DFT results

| compound | case | theory | remark | result |
|---|---|---|---|---|
| Ta2N with an amorphous structure | melted and then quenched | GGA-PBEsol | a learned potential made the glass | typical N–N nearest-neighbor distance 2.75 Å; representative nearest-Ta distance for N atoms 2.06 Å; typical Ta–Ta nearest-neighbor distance 2.78 Å |
| W36Si54N10 with an amorphous structure | melted and then quenched | GGA-PBEsol | a learned potential made the glass | typical N–N nearest-neighbor distance 2.88 Å; representative nearest-W distance for N atoms 2.05 Å; representative nearest-Si distance for N atoms 1.78 Å; typical W–W nearest-neighbor distance 2.78 Å; representative nearest-Si distance for W atoms 2.48 Å; typical Si–Si nearest-neighbor distance 2.47 Å |